Computed values

Calculations on WTe3SeBr (P-1) with r2SCAN+rVV10 yield an average QTAIM charge of W of 0.98 e, an average QTAIM charge of Te of 0.03 e, an average QTAIM charge of Se of -0.52 e and an average QTAIM charge of Br of -0.54 e.
Calculations on the Pd-In compound Pd3In7 (Im-3m) with r²SCAN yield an average QTAIM charge of Pd of -0.85 e and an average QTAIM charge of In of 0.37 e.
With r²SCAN, we obtain for the scandium molybdenum germanide ScMoGe (Pnma) an average QTAIM charge of Sc of 1.50 e, an average QTAIM charge of Mo of -0.13 e and an average QTAIM charge of Ge of -1.37 e.
Calculations on Na2AgPSe4 (I-4) with r2SCAN+rVV10 yield a volume of 24.9 Å^3/atom.
With r2SCAN+rVV10, we obtain for C10H2Cl4F3NO2 (P-1) a splitting of the top two valence bands of 0.00 eV.
With r2SCAN+rVV10, we obtain for the barium magnesium manganese selenide BaMg2MnSe4 (Cmcm) an electron density-of-states effective mass of 0.94 m_e, an effective density of states in the conduction band at 300 K of 2.3e+19 cm^-3, an energy of the next same-spin conduction band above the lowest conduction band of 0.06 eV, a hole mass of 1.6 m_e, a m*_DOS,h of 2.8 m_e and a valence band effective density of states Nv at 300 K of 1.2e+20 cm^-3.
With r2SCAN+rVV10, we obtain for the lithium calcium protactinium telluride LiCa2PaTe4 (P2/m) a formation energy per atom of -1.44 eV atom⁻¹.
Calculations on Ag3SF (C2/m) with r²SCAN yield a volume of 17.3 Å^3/atom.
With r²SCAN, we obtain for the Ca-Ag-Au compound Ca5AgAu2 (I4/mcm) a mean Bader basin volume V_Bader of Ca of 17.3 Å³, a mean Bader basin volume V_Bader of Ag of 56.9 Å³ and a mean Bader basin volume V_Bader of Au of 41.5 Å³.
With r2SCAN shifted to the HSE06 gap, we obtain for Ba2Zn2P2O (C2/m) a refractive index nearly perpendicular to (100) at a wavelength of 589 nm of 2.88, a refractive index at 589 nm at 5° to the c axis of 3.19 and a refractive index nb at 589 nm of 3.26.
Calculations on the Pt-Cu-Al compound PtCuAl (Fdd2) with r²SCAN yield a formation energy per atom of -0.67 eV atom⁻¹.
Calculations on the Cu-Zn compound Cu8Zn (I4/mmm) with r²SCAN yield a plasma energy of 8.26 eV, a √⟨v_F²⟩ of 10.3 ×10⁵ m/s, a λ × ρ0 of 7.73 ×10⁻¹⁶ Ω m², a minimum plasma frequency of 8.07 eV, a maximum plasma frequency of 8.63 eV and a resistivity scaling figure of merit ρλ for the best axis of 7.24 ×10⁻¹⁶ Ω m².
Calculations on the yttrium silver cadmium chloride YAgCdCl6 (P-31c) with r2SCAN+rVV10 yield an EFG Vzz (Ag) of 0.018 ×10²¹ V/m², a η of the EFG at Ag of 0.00, an EFG Vzz (Y) of 1.09 ×10²¹ V/m², a η of the EFG at Y of 0.00, an EFG Vzz (Cd) of 0.66 ×10²¹ V/m² and a η of the EFG at Cd of 0.00.
With r²SCAN, we obtain for the yttrium vanadium silicide YV2Si2 (I4/mmm) a plasma energy of 3.04 eV, a √⟨v_F²⟩ of 3.95 ×10⁵ m/s, a λ × ρ0 of 21.6 ×10⁻¹⁶ Ω m², a minimum plasma frequency of 1.40 eV, a maximum plasma frequency of 3.58 eV and a resistivity scaling figure of merit ρλ for the best axis of 15.8 ×10⁻¹⁶ Ω m².
With r²SCAN, we obtain for the barium chromium nitride Ba2CrN3 (P-1) an electron density-of-states effective mass of 1.6 m_e, an effective density of states in the conduction band at 300 K of 5.2e+19 cm^-3, a splitting between the lowest and second-lowest conduction bands of 0.58 eV, a hole mass of 5.9 m_e, a m*_DOS,h of 11 m_e and a valence band effective density of states Nv at 300 K of 9.1e+20 cm^-3.
Calculations on LiH2SeI (Pmma) with r2SCAN+rVV10 yield a m*e (∥ layers) of 0.89 m_e, an electron density-of-states effective mass of 0.62 m_e, an effective density of states in the conduction band at 300 K of 1.2e+19 cm^-3, a splitting between the lowest and second-lowest conduction bands of 0.14 eV, a hole mass of 1.1 m_e and an effective mass of holes within the layers of 1.3 m_e.